First-principles data

According to r2SCAN+rVV10, AgIn5Te8 in P-42m has a shear modulus of 14.4 GPa, a Young's modulus of 37.1 GPa, a Poisson ratio of 0.29, a density of 5.78 g/cm³, a hydrostatic bulk modulus of 29.3 GPa and a universal anisotropy index of 1.1. At the r2SCAN meta-GGA level, Y3MnCo3 in C2/m shows a volume of 19.6 Å³/atom. At the r2SCAN meta-GGA level, Ag3RhF6 in P21/c shows an elastic constant (C11) of 70.4 GPa, an elastic constant (C12) of 73.3 GPa, an elastic constant (C13) of 52.4 GPa, an elastic constant (C22) of 97.5 GPa, an elastic constant (C23) of 64.0 GPa and an elastic constant (C33) of 73.6 GPa. At the r2SCAN meta-GGA level, CaCu8Sn3 in P3m1 shows a field gradient Vzz (Ca) of -0.39 ×10²¹ V/m², a field gradient's asymmetry (Ca) of 0.00, a quadrupole coupling size (Ca) of 0.386 MHz and a highest NQR line (Ca) of 0.083 MHz.